cubic manganese(II) oxide (MnO) (Fm$\bar{3}$m) / r2SCAN+U / ρ 5.35 g/cm^3; vs measured: MnO (manganosite, Fm-3m): density 5.36 g/cm³ (specific gravity of mineral)
trigonal molybdenum trichloride (MoCl$_3$) (P$\bar{3}$1m) / r2SCAN+U / ρ 3.16 g/cm^3; vs measured: MoCl3 (phase not stated): density 3.74 g/cm³
F6 Li2 Rb1 Y1 (No. 51) / r2SCAN meta-GGA / ρ 3.73 g/cm^3 / formation energy ΔE$_{cp}$ relative to the most competing phases 98 meV/atom / crystal binding energy relative to isolated atoms 4.90 eV atom⁻¹
GdScBi (I4/mmm) / r2SCAN meta-GGA / ρ 8.18 g/cm^3 / formation energy ΔE$_{cp}$ relative to the most competing phases -40 meV/atom / crystal binding energy relative to isolated atoms 4.23 eV atom⁻¹ / N(E$_F$) 0.42 per eV per atom
hexagonal LiAl$_2$B$_6$ (P6/mmm) / DFT (PBE) / ρ 2.68 g/cm^3 / crystal binding energy relative to isolated atoms 5.23 eV atom⁻¹ / N(E$_F$) 0.16 per eV per atom
U3TiSb5 (P63/mcm) / r2SCAN+rVV10 / ρ 10.04 g/cm^3 / crystal binding energy relative to isolated atoms 4.78 eV atom⁻¹ / N(E$_F$) 0.66 per eV per atom
orthorhombic Ca$_{13}$Ni$_2$Sn$_2$ (Immm) / r2SCAN meta-GGA / ρ 2.61 g/cm^3 / crystal binding energy relative to isolated atoms 2.74 eV atom⁻¹ / N(E$_F$) 0.558 per eV per atom
hexagonal YCo$_5$ (P6/mmm) / r2SCAN meta-GGA / ρ 7.74 g/cm^3 / formation energy ΔE$_{cp}$ relative to the most competing phases 23 meV/atom / crystal binding energy relative to isolated atoms 4.68 eV atom⁻¹ / N(E$_F$) 1.35 per eV per atom; vs measured: density 7.59 g/cm³ (hexagonal)
pyrite-type TiO2 (Pa-3) / r2SCAN meta-GGA / ρ 4.63 g/cm^3 / formation energy ΔE$_{cp}$ relative to the most competing phases 225 meV/atom / crystal binding energy relative to isolated atoms 6.56 eV atom⁻¹; vs measured: TiO2 (phase not stated): density 4.1 g/cm³, cohesive energy 1913 kJ/mol, or 6.609 eV per atom (enthalpy of atomisation at 298.15 K)
rhombohedral ZnFe$_3$O$_6$ (R3) / r2SCAN+U / ρ 5.41 g/cm^3 / formation energy ΔE$_{cp}$ relative to the most competing phases 71 meV/atom
cubic Hf$_2$ReMn (Fm$\bar{3}$m) / DFT (PBEsol) / ρ 15.19 g/cm^3 / N(E$_F$) 1.01 per eV per atom
tetragonal potassium tetraperoxoniobate (K$_3$Nb(O$_2$)$_4$) (I$\bar{4}$2m) / r2SCAN meta-GGA / ρ 3.12 g/cm^3 / formation energy ΔE$_{cp}$ relative to the most competing phases 95 meV/atom / crystal binding energy relative to isolated atoms 4.18 eV atom⁻¹
orthorhombic Ce$_3$B$_2$N$_4$ (Immm) / r2SCAN meta-GGA / ρ 7.08 g/cm^3 / formation energy ΔE$_{cp}$ relative to the most competing phases -14 meV/atom / N(E$_F$) 0.74 per eV per atom; vs measured: density 6.86 g/cm³ (orthorhombic, single crystal, calculated from X-ray cell)
orthorhombic CaMgAlF$_7$ (Imma) / r2SCAN meta-GGA / ρ 3.04 g/cm^3 / crystal binding energy relative to isolated atoms 5.26 eV atom⁻¹
rhombohedral Mn$_4$FeCo$_2$ (R$\bar{3}$m) / r2SCAN meta-GGA / ρ 7.27 g/cm^3 / crystal binding energy relative to isolated atoms 3.81 eV atom⁻¹ / N(E$_F$) 0.47 per eV per atom
tetragonal EuNi$_2$As$_2$ (I4/mmm) / r2SCAN meta-GGA / ρ 8.26 g/cm^3 / formation energy ΔE$_{cp}$ relative to the most competing phases -24 meV/atom / crystal binding energy relative to isolated atoms 4.24 eV atom⁻¹ / N(E$_F$) 0.59 per eV per atom